Computed values

HSE06 run on PdTaF6 (I4/mmm) finished: theoretical least direct gap = 3.16 eV
r²SCAN shifted to the HSE06 gap + SOC run on Bi(SO3)F (P2_1/m) finished: refractive index at long wavelengths = 1.86, electronic permittivity = 3.46, refractive index at 589 nm = 1.92, birefringence at long wavelengths = 0.142, birefringence at 589 nm = 0.155, Abbe number = 20
r²SCAN+U run on YbV(AsO4)2 (C2/m) finished: field gradient Vzz (V) = 5.92 ×10²¹ V/m², field gradient's asymmetry (V) = 0.51, quadrupole coupling size (V) = 7.45 MHz, highest NQR line (V) = 1.55 MHz, field gradient Vzz (As) = -4.79 ×10²¹ V/m², field gradient's asymmetry (As) = 0.01
r2SCAN run on Ti5Si (P-62m) finished: mean Bader charge (Ti) = 0.39 e, mean Bader charge (Si) = -1.96 e